DFT-LDA gives a nanosheet of Ga4Se3S [C2/m] (2L) a mean electron effective mass of 0.15 m_e.